Calculated properties

formula  symmetry  method  result
MgPd9Ga2  P4/mmm  r2SCAN  elastic constant (C11) 188 GPa; elastic constant (C12) 148 GPa; elastic constant (C13) 153 GPa; elastic constant (C33) 190 GPa; elastic constant (C44) 68.3 GPa; elastic constant (C66) 67.2 GPa
KMnO2  P2_1/m  r2SCAN+U  elastic constant (C44) 14.9 GPa; elastic constant (C55) 26.7 GPa; elastic constant (C66) 16.4 GPa; elastic constant (C15) -2.6 GPa; elastic constant (C25) 1.9 GPa; elastic constant (C35) 11.5 GPa
MgMnInO4  P4_122  r2SCAN+U  elastic constant (C11) 277 GPa; elastic constant (C12) 69.5 GPa; elastic constant (C13) 129 GPa; elastic constant (C33) 195 GPa; elastic constant (C44) 81.2 GPa; elastic constant (C66) 23.9 GPa
sodalite-type Sr4Al6O12(SO4)  I-43m  r2SCAN  elastic constant (C11) 132 GPa; elastic constant (C12) 70.9 GPa; elastic constant (C44) 58.0 GPa